First-principles data

Compound & Space group & Case & Method & Remark & Result \\
\hline
Mg₂SeTe & P4/mmm & Sb(Se) center, 6.25% Sb & DFT (r2SCAN) & - & length of lattice vector a 4.062 Å; cell parameter along the c axis 5.757 Å; ⟨d⟩ from the doped site to its 6 NNs 3.041 Å; relative variation of the volume per atom 0.925 % \\
PdSi₂Ti₂ & P4/mbm & neutral Pd(Ti) center, 30-atom cell & DFT (PBEsol) & doubtful: the average over energy may be far from the value at the Fermi level itself, and can even change the other way & density of states N(E) averaged over approximately E_F ± 0.4 eV 0.604 states/eV per atom \\
CsO3Cl & R3m & (11-20) surface, 9.5 Å film & AM05 & - & theoretical E_gap 4.93 eV \\
AuTa₈ & I4/mmm & - & DFT (PBEsol) & - & minimum optical phonon frequency ω_min at the Γ point (imaginary modes negative) 83.97 cm-1 \\
AgAuHgO₄ & P-1 & - & DFT (PBEsol) & - & volume per atom 12.9 Å^3/atom \\
(001) GeLa₃S₂ surface & Immm & 18.8 Å film & DFT (PBEsol) & - & specific surface energy 0.92 J/m2 \\
Mg₄MoN₈W₃ & Imm2 & - & DFT (r2SCAN) & - & hole eff. mass (directional harmonic avg.) 0.386 m₀; energy of mixing ΔE_mix (reference states: MgMoN₂ and MgWN₂, both in space group P63/mmc) -1.787 meV atom⁻¹ \\
Br₆Cs₂Th & Fm-3m & - & DFT (r2SCAN) & - & volume per atom 40.3 Å^3/atom \\
Cu₅Rh₂ & P-1 & - & DFT (LDA) & - & density of states N(E) averaged over approximately E_F ± 0.4 eV 0.975 states/eV per atom \\
BaO₂Rb₂ & C2/m & La(Ba) center, 1 in 7 & hybrid DFT (HSE06) & - & theoretical largest energy gap near the Fermi level 0.463 eV; theoretical occupied-unoccupied gap 0.000 eV \\
Pt3Ni4 & Immm & (010) surface, 3.6 Å film & DFT (r2SCAN) & - & net magnetization 0.73 Bohr magnetons per atom \\
AuAg2In & I-4m2 & (100) surface, 4.2 Å film & MS1 & doubtful & density of states N(E) averaged over approximately E_F ± 0.2 eV 0.295 states/eV per atom \\
Ag₂Cl₆PbSn & R3 & - & TASK & - & theoretical largest energy gap near the Fermi level 3.937 eV; theoretical occupied-unoccupied gap 3.937 eV \\
CrO₄U & P2₁/c & - & DFT (PBEsol) & - & net magnetization 0.67 Bohr magnetons per atom \\
LiAlO2 & I41/amd & (110) surface, 8.2 Å film & DFT (LDA) & - & electron affinity (EA) 2.33 eV \\
AsIn₅P₂Sb₂ & Imm2 & - & DFT (PBEsol) & - & minimum optical phonon frequency ω_min at the Γ point (imaginary modes negative) 33.64 cm-1 \\
CdPb₄S₅ & Immm & neutral V(Pb) center (site 2 of 2), 30-atom cell & DFT (r2SCAN) & - & mean outward displacement of first-shell atoms from the defect site 0.091 Å; maximum host-atom displacement 0.148 Å \\
Na2UO4 & Pbam & (100) surface, 5.7 Å film & DFT (r2SCAN) & - & theoretical E_gap 2.31 eV \\
(11-20) AlCuF₆ surface & R-3 & 9.7 Å film & DFT (PBEsol) & - & net magnetization 0.12 Bohr magnetons per atom \\
Ga₄Pd₈Y & C2/m & neutral Y(Ga) center, 26-atom cell & DFT (PBEsol) & - & density of states N(E) averaged over approximately E_F ± 0.4 eV 0.391 states/eV per atom \\
Ag₂Cu₂Te₄Ti & C2 & - & hybrid DFT (HSE06) & - & median ħω of optical transitions 4.016 eV; energy of mixing ΔE_mix (reference states: Cu₄TiTe₄ and Ag₄TiTe₄, both in space group I-42m) 1.716 meV atom⁻¹ \\
(010) CdMgTe₃Zn surface & Imm2 & 4.5 Å film & HISS & - & electron affinity (EA) 3.02 eV \\
Fe4Ni5 & I4/mmm & (100) surface, 11.3 Å film & DFT (PBEsol) & - & specific surface energy 2.77 J/m2 \\
Au₂GaMg₃Y₃ & P-62m & - & MACE-MPA-0 (machine-learned potential) & - & bulk modulus B_0 65 GPa \\